formula  symmetry  method  remark  result  measured
Zn3Cu  I4/mmm  r²SCAN  -  density ρ 8.237 g/cm3; mean nearest-neighbour distance 2.643 Å; lattice parameter a 3.747 Å; unit cell dimension c 7.456 Å; average distance from the Zn site to its 12 nearest neighbors 2.645 Å  -
InB3P4  P-4m2  r²SCAN  -  density ρ 3.876 g/cm3; mean nearest-neighbour distance 2.065 Å; lattice parameter a 3.376 Å; unit cell dimension c 10.19 Å; first-shell ⟨d⟩ at the P site 2.014 Å  -
Rh5Au4  I4/mmm  r²SCAN  -  density ρ 15.55 g/cm3; mean nearest-neighbour distance 2.693 Å; lattice parameter a 8.364 Å; unit cell dimension c 3.976 Å; average distance from Rh to its 12 nearest neighbors 2.777 Å  -
H2Ba2SOI2  Cm  r2SCAN+rVV10  -  density ρ 4.559 g/cm3; mean nearest-neighbour distance 2.039 Å; lattice parameter a 12.36 Å; length of lattice vector b 4.586 Å; unit cell dimension c 9.163 Å; ∠(a, c) of the conventional cell 125.7 degrees  -
Mg2STe  R3m  HSE  -  density ρ 3.105 g/cm3; mean nearest-neighbour distance 2.561 Å; lattice parameter a 4.272 Å; unit cell dimension c 42.29 Å; average distance from the Mg site to its 4 nearest neighbors 2.632 Å  -
Cd2Zn  C2/m  GGA-PBEsol  -  density ρ 8.406 g/cm3; mean nearest-neighbour distance 2.729 Å; lattice parameter a 4.364 Å; length of lattice vector b 4.089 Å; unit cell dimension c 6.491 Å; ∠(a, c) of the conventional cell 98.14 degrees  -
SnC4Si  P1  r²SCAN  doubtful: the cells may differ in a second way, such as a distortion that only some of them made, so their differences needn't come from the stated change  density ρ 4.790 g/cm3; mean nearest-neighbour distance 1.647 Å; average distance from C to its 4 nearest neighbors 1.868 Å  -
Pb2ZnSn3Se6  C2/m  r²SCAN  -  density ρ 6.627 g/cm3; mean nearest-neighbour distance 2.757 Å; lattice parameter a 18.61 Å; length of lattice vector b 4.289 Å; unit cell dimension c 8.559 Å; ∠(a, c) of the conventional cell 106.1 degrees  -
Zn2SnTe4  I-4  r²SCAN  -  density ρ 5.585 g/cm3; mean nearest-neighbour distance 2.679 Å; lattice parameter a 6.081 Å; unit cell dimension c 12.22 Å; average distance from the Te site to its 3 nearest neighbors 2.704 Å  -
Cd2OSe  Pnma  r²SCAN  -  density ρ 6.531 g/cm3; mean nearest-neighbour distance 2.304 Å; lattice parameter a 6.104 Å; length of lattice vector b 3.805 Å; unit cell dimension c 14.00 Å; average distance from the Se site to its 5 nearest neighbors 2.776 Å  -
HfGeSi2O8  Immm  r²SCAN  -  density ρ 6.438 g/cm3; mean nearest-neighbour distance 1.824 Å; lattice parameter a 5.755 Å; length of lattice vector b 6.150 Å; unit cell dimension c 6.345 Å  -
SnMoS3Te  P3m1  r2SCAN+D3(BJ)  -  density ρ 5.240 g/cm3; mean nearest-neighbour distance 2.598 Å; lattice parameter a 3.281 Å; unit cell dimension c 14.90 Å; average distance from the Sn site to its 6 nearest neighbors 2.897 Å  -
HfZrCl4  Pm  HSE06+D3  -  density ρ 5.353 g/cm3; mean nearest-neighbour distance 2.560 Å; average distance from Zr to its 6 nearest neighbors 2.585 Å; average distance from Hf to its 6 nearest neighbors 2.558 Å  -
K2CoO2F  P-3m1  r²SCAN  -  density ρ 4.154 g/cm3; mean nearest-neighbour distance 2.251 Å; lattice parameter a 3.062 Å; unit cell dimension c 9.261 Å; average distance from the Co site to its 6 nearest neighbors 1.991 Å  -
VIrGe  F-43m  r²SCAN  -  density ρ 10.77 g/cm3; mean nearest-neighbour distance 2.510 Å; lattice parameter a 5.797 Å; average distance from the Ir site to its 8 nearest neighbors 2.510 Å  -
HgMgZnS3  Cm  HSE  -  density ρ 4.689 g/cm3; mean nearest-neighbour distance 2.413 Å; lattice parameter a 19.74 Å; length of lattice vector b 4.012 Å; unit cell dimension c 6.963 Å; ∠(a, c) of the conventional cell 96.76 degrees  -
SnGeN2  P63/mmc  r²SCAN  -  density ρ 6.727 g/cm3; mean nearest-neighbour distance 1.962 Å; lattice parameter a 3.228 Å; unit cell dimension c 12.00 Å; average distance from the Sn site to its 6 nearest neighbors 2.168 Å  -
MgZn2SSe2  P3m1  r²SCAN  -  density ρ 5.181 g/cm3; mean nearest-neighbour distance 2.610 Å; lattice parameter a 3.737 Å; unit cell dimension c 9.142 Å; average distance from the Zn site to its 6 nearest neighbors 2.632 Å  -
TaNb4W  C2/m  r²SCAN  -  density ρ 11.58 g/cm3; mean nearest-neighbour distance 2.809 Å; lattice parameter a 10.40 Å; length of lattice vector b 3.259 Å; unit cell dimension c 6.570 Å; ∠(a, c) of the conventional cell 108.5 degrees  -
RbKZrF6  P312  r²SCAN  -  density ρ 2.913 g/cm3; mean nearest-neighbour distance 2.179 Å; lattice parameter a 6.393 Å; unit cell dimension c 5.310 Å; average distance from the K site to its 6 nearest neighbors 2.622 Å  -
CaAuZn2Sn  I4mm  r²SCAN  -  density ρ 7.542 g/cm3; mean nearest-neighbour distance 2.759 Å; lattice parameter a 4.281 Å; unit cell dimension c 11.69 Å; average distance from the Sn site to its 5 nearest neighbors 2.702 Å  -
NaSbTe2  P4mm  HSE  -  density ρ 5.162 g/cm3; mean nearest-neighbour distance 2.914 Å; lattice parameter a 4.381 Å; unit cell dimension c 6.704 Å; average distance from the Na site to its 6 nearest neighbors 3.186 Å  NaSbTe2 (cubic, Fm-3m): density = 5.24 g/cm³ (X-ray density, metastable, quenched)
Mg2SeTe  R3m  r²SCAN  -  density ρ 3.556 g/cm3; mean nearest-neighbour distance 2.631 Å; lattice parameter a 4.379 Å; unit cell dimension c 21.52 Å; minimum distance from Mg to any other atom 2.572 Å  -
Sn2TeS3  R-3m  HSE  -  density ρ 4.880 g/cm3; mean nearest-neighbour distance 2.634 Å; lattice parameter a 7.787 Å; unit cell dimension c 17.93 Å; average distance from Te to its 3 nearest neighbors 2.882 Å  -
TaCu5Al4  P4/mmm  GGA-PBEsol  -  density ρ 7.657 g/cm3; mean nearest-neighbour distance 2.552 Å; lattice parameter a 2.872 Å; unit cell dimension c 15.95 Å; first-shell ⟨d⟩ at the Cu site 2.734 Å  -
Ti5Ir  P4/mmm  r²SCAN  -  density ρ 7.299 g/cm3; mean nearest-neighbour distance 2.752 Å; lattice parameter a 3.039 Å; unit cell dimension c 10.63 Å; average distance from the Ir site to its 12 nearest neighbors 2.797 Å  -
La2Cu4Zn3Hg  C222  GGA-PBEsol  -  density ρ 8.445 g/cm3; mean nearest-neighbour distance 2.598 Å; lattice parameter a 5.708 Å; length of lattice vector b 10.96 Å; unit cell dimension c 5.839 Å; average distance from Zn to its 4 nearest neighbors 2.525 Å  -
Ba2SrZrAl2O9  P-3m1  r²SCAN  -  density ρ 5.731 g/cm3; mean nearest-neighbour distance 2.105 Å; lattice parameter a 5.623 Å; unit cell dimension c 6.892 Å; average distance from Sr to its 12 nearest neighbors 2.787 Å; average distance from Ba to its 12 nearest neighbors 2.827 Å  -
Zr2TiN3  Immm  r²SCAN  -  density ρ 6.681 g/cm3; mean nearest-neighbour distance 2.214 Å; lattice parameter a 3.171 Å; length of lattice vector b 4.493 Å; unit cell dimension c 9.502 Å; average distance from the Ti site to its 6 nearest neighbors 2.215 Å  -
TaNbO2I6  Cm  r2SCAN+D3(BJ)  -  density ρ 5.646 g/cm3; mean nearest-neighbour distance 2.420 Å; lattice parameter a 14.74 Å; length of lattice vector b 3.862 Å; unit cell dimension c 12.73 Å; ∠(a, c) of the conventional cell 120.0 degrees  -
YVO4  P4/nbm  r²SCAN  -  density ρ 4.820 g/cm3; mean nearest-neighbour distance 1.841 Å; lattice parameter a 5.442 Å; unit cell dimension c 4.744 Å; minimum distance from V to any other atom 1.735 Å  YVO4 (I41/amd): density = 4.22 g/cm³ (298 K)
LiBiO2  C2/c  GGA-PBEsol  -  density ρ 6.864 g/cm3; mean nearest-neighbour distance 1.965 Å; lattice parameter a 7.849 Å; length of lattice vector b 7.454 Å; unit cell dimension c 5.350 Å; average distance from the Li site to its 6 nearest neighbors 2.287 Å  -